Calculated properties

The (001) surface of B-Ta2O5 (space group C2/c) (10.7 Å film) was studied in r²SCAN, where its valence band maximum below the vacuum level equals 8.72 eV.